Simulation summary

Within BEEF-vdW on rescaled rev-vdW-DF2 geometries, outward migration of nitrogen at the Rh(211) stepped surface (least tightly bound of 7 adsorbed N per cell (9.9 per nm²), returning to its most stable surface site from its most stable site up to 2.15 Å below, with the others kept on the surface) (remark: not checked against measurements; a whole plane shifted sideways, so it may depend on the slab's size) is found to have an overall classical barrier height (ZPE excluded) of 0.71 eV. Within r²SCAN+rVV10, the etch step *Y + *OH + HF(g) + H2O(g) → *Y-F + H2O(g) + H2O(g) (HF turning OH into H2O, with H2O as the proton's relay) on hydroxylated bixbyite Y2O3(111), with 3.1 bridging OH per nm² (1.94 nm^2 surface supercell) (remark: not checked against measurements; a higher saddle may lie on the way; a lower path may exist) is found to have an overall activation barrier including product desorption (maximum energy increase from any state to a subsequent one) of 1.86 eV. The reaction O-Mn(iPr-amd)* + HCOOH → O-Mn(O2CH)* + HiPr-amd (co-reactant's ligand exchange; following O-H* + Mn(iPr-amd)2 → O-Mn(iPr-amd)* + HiPr-amd; the grafted Mn is bonded to one O and one OH of the surface; iPr-amd = N,N'-diisopropylacetamidinato) on α-cristobalite SiO2(101) with 4.9 single silanols per nm² (1.63 nm² cell) was studied in HSE06-D3(BJ)//r²SCAN+rVV10 (remark: r2SCAN+rVV10 missed its lab check on barriers; no saddle was found; the barrier from the intact adsorbed state is unknown), where its effective energy barrier including the desorption step (largest climb from any state to any later state) equals 1.65 eV. outward migration of boron at Ru(10-11) (absorbed B (up to 2.15 Å deep) to adsorbed, each in its lowest-energy site, 1.5 atoms/nm²) was studied in rev-vdW-DF2 (remark: not checked against measurements; a host atom moved far off its site), where its overall classical barrier height (ZPE excluded) equals 0.43 eV, its zero-point energy correction to the barrier equals -0.02 eV and its attempt frequency at 300 °C equals 7.5e+12 s⁻¹. Within RPBE on rescaled rev-vdW-DF2 geometries, outward migration of nitrogen at Nb(110) (N areal density 1.6 nm⁻², from the energetically preferred site 2.15–4.3 Å below the surface to that in the top 2.15 Å) (remark: the same calculation in rev-vdW-DF2 missed its lab check) is found to have an overall classical barrier height (ZPE excluded) of 1.78 eV. Within BEEF-vdW on rescaled rev-vdW-DF2 geometries, B diffusion into the Co/Si-terminated CoSi2(110) surface (1.2 × 10¹⁴ B atoms/cm², migration from the most favorable site no deeper than 2.15 Å to the most favorable one 2.15–4.3 Å deep) (remark: not checked against measurements; a host atom moved far off its site; a lower route may have been missed; the saddle leads to a state with a displaced host atom) is found to have an overall classical barrier height (ZPE excluded) of 1.55 eV. Within r²SCAN+rVV10 on rescaled rev-vdW-DF2 geometries, inward diffusion of C at the Ni-terminated δ-Ni2Si(100) surface (lattice setting b < a < c, 1.9 × 10¹⁴ C atoms/cm², initial state the most stable site at depth ≤ 2.15 Å, final state the most stable site at depth 2.15–4.3 Å) (remark: not checked against measurements; the saddle leads to a state with a displaced host atom) is found to have an overall classical barrier height (ZPE excluded) of 1.70 eV. Within RPBE//r²SCAN+rVV10, the reaction O-H* + Mn(EtCp)2 → O-Mn(EtCp)* + EtCpH (first ligand exchange) on hydroxylated monoclinic HfO2(-111) surface with terminal and bridging OH densities of 2.3 and 2.3 nm⁻², respectively (periodic surface cell, 1.31 nm²) (remark: r2SCAN+rVV10 missed its lab check on barriers; a lower path may exist) is found to have an effective energy barrier including the desorption step (largest climb from any state to any later state) of 1.61 eV. Within rev-vdW-DF2, outward migration of hydrogen at Mo(100) (least tightly bound of 8 adsorbed H per cell (10.1 per nm²), returning to its most stable surface site from its most stable site up to 2.15 Å below, with the others kept on the surface) (remark: not checked against measurements; the saddle leads to a state with another adatom moved) is found to have an overall classical barrier height (ZPE excluded) of 0.01 eV, a zero-point energy correction to the barrier of -0.03 eV and an attempt frequency at 300 °C of 9.8e+12 s⁻¹. outward diffusion of B at the W(100) surface (1.2 B atoms/nm², from its most stable site up to 2.15 Å deep to that on the surface) was studied in r²SCAN+rVV10 on rescaled rev-vdW-DF2 geometries (remark: not checked against measurements; a host atom moved far off its site; the saddle leads to a state with a displaced host atom), where its overall classical barrier height (ZPE excluded) equals 0.83 eV. The ligand transfer F* + Si(CH3)4 → CH3* + SiF(CH3)3, which hands CH3 to a top Li atom (originally bonded to 5 F) on LiF(100) surface (1.18 nm^2 surface supercell) was studied in RPBE//r²SCAN+rVV10 (remark: r2SCAN+rVV10 missed its lab check on barriers; a lower path may exist; includes a rearrangement after desorption), where its overall activation barrier including product desorption (maximum energy increase from any state to a subsequent one) equals 3.42 eV. The etch step *Ga + *OH + HBr(g) → *Ga-Br + H2O(g) (HBr turning OH into H2O) on β-Ga2O3(010) hydroxylated to 5.8 terminal OH and 5.8 bridging OH per nm² (supercell cross-section 1.37 nm²) was studied in rev-vdW-DF2//r²SCAN+rVV10 (remark: not checked against measurements; a barrierless path may exist; a better way to the gas may need less; a higher saddle may lie on the way; the saddle covers only a later part of the step), where its overall Ea (max. rise from any state to a later one, incl. desorption) equals 1.22 eV. The reaction PH3(g) + Cl* → PH2* + HCl(g) (exchange with a surface group; the molecule's H atom bonds to the surface group's Cl atom, and the rest of the molecule stays on the surface) at a surface Ga atom at the trench's edge on otherwise clean GaAs(001)-β2(2×4) (a neighbouring As bears H, 2.55 nm² cell) was studied in RPBE//r²SCAN+rVV10 (remark: not checked against measurements; a higher saddle may lie on the way; the barrier may be largely the molecule's release from another site; the path ends above the lowest product, and the step's own rise may be far lower), where its effective energy barrier including the desorption step (largest climb from any state to any later state) equals 1.93 eV. Within HSE06-D3(BJ)//r²SCAN+rVV10, the etch step *Zn + *OH + HF(g) → *Zn-F + H2O(g) (HF turning OH into H2O, with its F going to Zn) on amorphous InGaZnO4 with 6.9 OH per nm² (1.16 nm² cell) (remark: not checked against measurements; a better way to the gas may need less; one patch of a glass that a learned potential made; the saddle covers only part of the step; the surface is metastable, as it has a lower form) is found to have an overall activation barrier including product desorption (maximum energy increase from any state to a subsequent one) of 1.44 eV. Within rev-vdW-DF2//r²SCAN+rVV10, the reaction N-Ga(NMe2)2* + NH3 → N-Ga(NH2)(NMe2)* + HNMe2 (co-reactant's ligand exchange; following N-H* + Ga(NMe2)3 → N-Ga(NMe2)2* + HNMe2; the grafted Ga is bonded to one NH and one NH2 of the surface) on NH2/H-terminated GaN(10-10) (one NH2 per surface Ga, one H per surface N) (slab area 0.99 nm² per cell) (remark: r2SCAN+rVV10 missed its lab check on barriers; a higher saddle may lie on the way; the path ends above the lowest product, and the step's own rise may be far lower) is found to have an overall Ea (max. rise from any state to a later state, incl. desorption) of 1.35 eV. Within r²SCAN+rVV10, the ligand transfer F* + HCOOH → HCOO* + HF, which hands HCOO to a top Sc atom (originally bonded to 5 F) on ScF3(100) at its fivefold site (1.62 nm² cell) (remark: this method missed its lab check on barriers; a lower path may exist; the product has a lower form) is found to have an overall activation barrier including product desorption (maximum energy increase from any state to a subsequent one) of 1.72 eV. Within HSE06-D3(BJ)//r²SCAN+rVV10, the etch step *AlF2 + *N + HF(g) + H2O(g) → *AlF2-F + *N-H + H2O(g) (HF splitting its H-F bond over AlF2 and N, with H2O as the proton's relay) on AlN(0001) partially F-terminated (0.75 F per top Al) (supercell cross-section 1.00 nm²) (remark: not checked against measurements; a barrierless path may exist; a higher saddle may lie on the way; a lower path may exist; other bonds change too; the polar slab has an unscreened field; the saddle covers only a later part of the step) is found to have an overall Ea (max. rise from any state to a later one, incl. desorption) of 3.86 eV. The reaction N-H* + SiBr4 → N-SiBr3* + HBr (first ligand exchange) on β-Si3N4(0001) functionalized with 6.0 NH2 and 6.0 NH per square nanometer (slab area 1.50 nm² per cell) was studied in HSE06-D3(BJ)//r²SCAN+rVV10 with a ωB97M-V cluster correction (remark: r2SCAN+rVV10 missed its lab check on barriers; includes a rearrangement after desorption), where its overall Ea (max. rise from any state to a later state, incl. desorption) equals 0.31 eV. The etch step (*Ge)2(*SiH)Ge• + CF3I(g) → (*Ge)2(*SiH)GeI + CF3(g) (the dangling bond taking I from CF3I) on (2×1)-reconstructed Si0.5Ge0.5(100) surface with each dimer atom terminated by one hydrogen atom (supercell cross-section 1.22 nm²) was studied in HSE06-D3(BJ)//r²SCAN+rVV10 with a ωB97M-V cluster correction (remark: r2SCAN+rVV10 missed its lab check on barriers; no saddle was found; one random arrangement of the alloy; semilocal DFT tends to lower or remove radicals' barriers; the barrier from the intact adsorbed state is unknown), where its overall Ea (max. rise from any state to a later one, incl. desorption) equals 0.11 eV. hydrogen in-diffusion at the Si/Ti-terminated C54-TiSi2(131) surface (cell axes ordered a < b < c, 1.4 H/nm², surface → subsurface (0–2.15 Å), most stable sites) was studied in rev-vdW-DF2 (remark: not checked against measurements), where its overall classical barrier height (ZPE excluded) equals 0.89 eV, its zero-point energy correction to the barrier equals -0.04 eV and its attempt frequency at 300 °C equals 1e+13 s⁻¹. outward migration of fluorine at Pd(111) (the most weakly bound atom of an adsorbed layer of 5.0 F atoms/nm² (3 per cell), with the others left on the surface, from its most stable site 2.15 to 4.3 Å deep to that on the surface) was studied in rev-vdW-DF2 (remark: not checked against measurements; a host atom moved far off its site; the saddle leads to a state with a displaced host atom), where its overall classical barrier height (ZPE excluded) equals 0.67 eV, its zero-point energy correction to the barrier equals -0.03 eV and its attempt frequency at 300 °C equals 8.8e+12 s⁻¹. Within HSE06-D3(BJ)//r²SCAN+rVV10, the ligand transfer F* + AlCl(CH3)2 → Cl* + AlF(CH3)2, which hands Cl to a top In atom (originally bonded to 3 O and 3 F) on fluorinated (111) facet of bixbyite In2O3 carrying 3.4 F per square nanometre (1.78 nm^2 surface supercell) (remark: r2SCAN+rVV10 missed its lab check on barriers; a higher saddle may lie on the way; a lower path may exist; a more strongly bound state lies off this path; the reagent may bind far more strongly at the surface's O; the saddle may be that of another motion) is found to have an overall activation barrier including product desorption (maximum energy increase from any state to a subsequent one) of 2.28 eV. F diffusion into the Ni/Si-terminated NiSi(111) surface (b < a < c setting, least strongly bound atom of a 5.2 nm⁻² F adlayer (4/cell), the rest staying adsorbed, lowest-energy site ≤ 2.15 Å deep → lowest-energy site 2.15–4.3 Å deep) was studied in RPBE on rescaled rev-vdW-DF2 geometries (remark: not checked against measurements; metastable, as a structure with another adatom moved lies lower), where its overall classical barrier height (ZPE excluded) equals 0.45 eV. Within HSE06-D3(BJ)//r²SCAN+rVV10, the ligand transfer F* + SOCl2 → Cl* + SOFCl, which hands Cl to a top Al atom (originally bonded to 5 F) on α-AlF3(01-12) at its fivefold site (1.92 nm² cell) (remark: r2SCAN+rVV10 missed its lab check on barriers; a higher saddle may lie on the way; a lower path may exist; the barrier may be largely the molecule's release from another site; the ligand ends on another atom) is found to have an overall activation barrier including product desorption (maximum energy increase from any state to a subsequent one) of 1.75 eV. inward hopping of S at the Ti (0001) facet (1.9 S/nm², most stable surface site → most stable subsurface site within the top 2.15 Å) was studied in rev-vdW-DF2 (remark: not checked against measurements; magnetic, but relaxed without spin; a whole plane shifted sideways, so it may depend on the slab's size), where its overall classical barrier height (ZPE excluded) equals 1.55 eV. Within BEEF-vdW on rescaled rev-vdW-DF2 geometries, inward diffusion of O at the Al/Ir-terminated IrAl(110) surface (the most weakly bound atom of an adsorbed layer of 5.9 O atoms/nm² (3 per cell), with the others left on the surface, from its most stable site on the surface to that up to 2.15 Å deep) (remark: not checked against measurements; the saddle leads to a state with another adatom moved) is found to have an overall classical barrier height (ZPE excluded) of 2.68 eV. H diffusion into the Si/Ti-terminated TiSi(210) surface (axes b < c < a, 1.0 H atoms/nm², from its most stable site up to 2.15 Å deep to that 2.15 to 4.3 Å deep) was studied in rev-vdW-DF2 (remark: not checked against measurements), where its overall classical barrier height (ZPE excluded) equals 0.90 eV, its zero-point energy correction to the barrier equals 0 eV and its attempt frequency at 300 °C equals 1.1e+13 s⁻¹. Within RPBE//r²SCAN+rVV10, the ligand transfer F* + Zn(CH3)2 → CH3* + ZnF(CH3), which hands CH3 to a top Al atom (originally bonded to 2 O and 2 F) on fluorinated α-phase Al2O3(0001) with 10.2 F per square nanometre (1.37 nm^2 surface supercell) (remark: r2SCAN+rVV10 missed its lab check on barriers; a more strongly bound state lies off this path; the starting site has a lower form) is found to have an overall activation barrier including product desorption (maximum energy increase from any state to a subsequent one) of 0.54 eV. inward diffusion of H at the ferromagnetic Ni(111) surface (the most weakly bound atom of an adsorbed layer of 10.5 H atoms/nm² (5 per cell), with the others left on the surface, from its most stable site on the surface to that up to 2.15 Å deep) was studied in r²SCAN+rVV10 on rescaled rev-vdW-DF2 geometries (remark: not checked against measurements), where its overall classical barrier height (ZPE excluded) equals 0.86 eV. Within BEEF-vdW on rescaled rev-vdW-DF2 geometries, fluorine in-diffusion at the Al-terminated (001) surface of θ-CuAl2 (adsorbed fluorine at 5.5 atoms per nm² (4 per cell), only the most loosely bound atom leaving the adlayer, from its most favorable surface site to its most favorable site at most 2.15 Å below the surface) (remark: not checked against measurements; the saddle leads to a state with another adatom moved) is found to have an overall classical barrier height (ZPE excluded) of 1.89 eV. N in-diffusion at the ferromagnetic Co(0001) surface (adsorbed nitrogen at 10.5 atoms per nm² (5 per cell), only the most loosely bound atom leaving the adlayer, from its most favorable surface site to its most favorable site at most 2.15 Å below the surface) was studied in r²SCAN+rVV10 on rescaled rev-vdW-DF2 geometries (remark: not checked against measurements; a lower route may have been missed), where its overall classical barrier height (ZPE excluded) equals 1.03 eV. Within HSE06-D3(BJ)//r²SCAN+rVV10 with a ωB97M-V cluster correction, the etch step (*C)3Si• + CCl4(g) → (*C)3SiCl + CCl3(g) (the dangling bond taking Cl from CCl4) on H-terminated 4H-SiC(0001) (one H per surface Si atom) (supercell cross-section 0.98 nm²) (remark: r2SCAN+rVV10 missed its lab check on barriers; no saddle was found; on the hexagonally stacked one of this polytype's two terraces; semilocal DFT tends to lower or remove radicals' barriers) is found to have an overall Ea (max. rise from any state to a later one, incl. desorption) of 0.35 eV.